Computed values

lithium lanthanum iron oxide LiLa2FeO6 (No. 148)
functional: r²SCAN+U
holes' least distance to the next band, among the states near their edge: 0.05 eV
hole mass in the lightest direction: 1.30 mₑ
hole mass in the heaviest direction: 4.91 mₑ
holes' distance to the next band at their edge: 0.14 eV

barium scandium telluride BaSc2Te4 (No. 62)
functional: perturbation theory for the dielectric response (r²SCAN)
electronic permittivity behind the polarons: 9.42

Li2CaCd intermetallic (No. 225)
functional: r2SCAN
density: 3.03 g/cm³
cohesive energy: 1.73 eV/atom
states at Fermi level: 0.734 per eV per atom

KCeIO6 (No. 149)
functional: HSE06
calculated least direct gap: 3.84 eV

Zn3SeS2 (No. 44)
functional: r²SCAN, averaged at 300 K
mean hole mass: 0.62 mₑ

Li6Mg5In4Cl20 (C2/m), no spin
functional: r²SCAN+rVV10
density: 2.91 g/cm³
cohesive energy: 3.48 eV/atom

LiBrF2 (No. 5)
functional: r2SCAN
net moment: 0.0 μB per atom

Cs2AlBS4 (No. 5)
functional: HISS
calculated band gap by HISS: 4.90 eV
calculated excess of the least direct gap over the band gap by HISS: 0.32 eV

cesium yttrium zinc selenide CsY3Zn4Se2 (No. 166)
functional: r2SCAN
energy of formation: -1.0 eV per atom

TiPN3 (No. 9)
functional: r2SCAN
density: 3.19 g/cm³
cohesive energy: 5.46 eV/atom

Li2MgSiS4 (No. 82)
functional: r2SCAN
calculated band gap: 3.9 eV

A15 Ta3Si
functional: r2SCAN
net moment: 0.0 μB per atom